PBEsol predicts that scheelite-type calcium molybdenum oxide has an elastic constant C33 of 127.8 GPa, an elastic constant C44 of 33.29 GPa, a Poisson's ratio (Hill average) of 0.306, a longitudinal speed of sound in a polycrystal of 5.510 km/s, a transverse speed of sound in a polycrystal of 2.914 km/s and an elastic Debye temperature of 415.3 K. Experimentally, it has a C33 of 126.5 GPa (single crystal), a C44 of 36.9 GPa (tetragonal 4/m, single crystal), a Poisson's ratio of 0.29, a longitudinal speed of sound of 5.601 km/s (tetragonal, single crystal, 298 K, Hill average of single-crystal constants, adiabatic, ultrasonic pulse), a transverse speed of sound of 3.066 km/s (tetragonal, single crystal, 298 K, Hill average of single-crystal constants, adiabatic, ultrasonic pulse) and a Debye temperature of 432.8 K (298 K, from elastic constants, Hill average from single-crystal elastic constants, ultrasonic pulse).

PBEsol gives Cu2PtFe (space group I-4m2, #119) an elastic constant C33 of 259.6 GPa, an elastic constant C44 of 96.22 GPa, a Poisson's ratio (Hill average) of 0.350, a longitudinal speed of sound in a polycrystal of 4.775 km/s, a transverse speed of sound in a polycrystal of 2.295 km/s and an elastic Debye temperature of 331.6 K.

r²SCAN gives Ba2CaO3 (space group P-3m1) an elastic constant C33 of 155.1 GPa, an elastic constant C44 of 48.42 GPa, a Poisson's ratio (Hill average) of 0.283, a longitudinal speed of sound in a polycrystal of 5.123 km/s, a transverse speed of sound in a polycrystal of 2.817 km/s and an elastic Debye temperature of 352.5 K.

PBEsol predicts that Cr7V (space group P4/mmm, #123) has an elastic constant C33 of 518.6 GPa, an elastic constant C44 of 99.19 GPa, a Poisson's ratio (Hill average) of 0.298, a longitudinal speed of sound in a polycrystal of 7.627 km/s, a transverse speed of sound in a polycrystal of 4.093 km/s and an elastic Debye temperature of 606.0 K.